Computed values

## cassiterite (tin dioxide), Ge_Sn, neutral charge state
DFT-HSE06 results
on-site force constant of Ge (softest direction): 17.8 eV/Å²
on-site force constant of Ge (intermediate direction): 19.5 eV/Å²
on-site force constant of Ge (stiffest direction): 28.4 eV/Å²

## Cu (Fm-3m), free-standing 0.51 nm thick (110) film, 4 atomic layers
DFT-r2SCAN results
relaxed interlayer spacing (layers 1 and 2 from the top): 1.112 Å
relaxed interlayer spacing (layers 2 and 3 from the top): 1.376 Å
relaxed interlayer spacing (layers 3 and 4 from the top): 1.112 Å

## adsorbed SiCl2F2 on the Si termination of C49-TiSi2(021) (indexed with a < c < b)
rev-vdW-DF2 results
remark: this method missed its lab check
adsorption energy (negative if bound): -0.29 eV
formation energy (against HF(g), SiH4(g), HCl(g) and H2(g)): -4.42 eV

## melt-quenched amorphous InGaZnO4 (quench rate 270 K/ps), In atom (bonded to 5 O; 2.53 Å from the defect) at interstitial H (charge +1; as a hydroxyl; nearest metals Zn at 2.3 Å, In at 2.5 Å, Zn at 2.8 Å, In at 2.9 Å and Zn at 3.1 Å)
HSE06 on r2SCAN geometries results
remark: such values missed their lab check, which had only other elements; a learned potential made the glass
quadrupole coupling C_Q of ¹¹⁵In: 167 MHz